With SCAN, we obtain for an isolated sheet of Tl₂O (bilayer, parallel stacking, Tl over Tl) an electron affinity of 4.1 eV.

With PBEsol, we obtain for an isolated sheet of HfSTe (double layer, interlayer rotation 180°, Te at the Hf top site) a calculated band gap of 0.0 eV.

Calculations on ordered RbLiSe₀.₅S₀.₅ (Pmm2, #25) ((3+3) SL) with PET-OMat-S (machine-learned potential) yield a shear modulus (Hill average) of 14.62 GPa, a Young's modulus (Hill average) of 35.89 GPa, a Poisson's ratio (Hill average) of 0.227, a longitudinal speed of sound in a polycrystal of 3.605 km/s, a transverse speed of sound in a polycrystal of 2.143 km/s and an elastic Debye temperature of 239.3 K.

With PBEsol, we obtain for Hf₃CN (R3̄, #148) a density of states within about 0.4 eV of the Fermi level of 0.542 states/eV per atom.